{"formula": "CdMg5S4Te2", "sg": "P3m1, no. 156", "xc": "PBEsol", "elastic Debye temperature [K]": 233.7}
{"formula": "Pb2Zn2STe3", "sg": "Pm, no. 6", "xc": "LDA", "elastic Debye temperature [K]": 184.8}
{"formula": "W6B3C", "sg": "Amm2, no. 38", "xc": "PBEsol", "elastic Debye temperature [K]": 418.2}
{"formula": "Ba2CuAg", "sg": "R3m", "xc": "PBEsol", "elastic Debye temperature [K]": 127.7}
{"formula": "hexagonal close-packed K", "xc": "PBEsol", "elastic Debye temperature [K]": 99.85, "experiment": "K (bcc, Im-3m): Debye temperature = 91 K"}
{"formula": "NaS2F2", "sg": "C2/m, no. 12", "xc": "LDA", "elastic Debye temperature [K]": 348.8}
{"formula": "MgLuNS", "sg": "P4/mmm, no. 123", "xc": "PBEsol", "elastic Debye temperature [K]": 483.7}
{"formula": "LaPdCu4", "sg": "Cmmm, no. 65", "xc": "PBEsol", "elastic Debye temperature [K]": 307.0}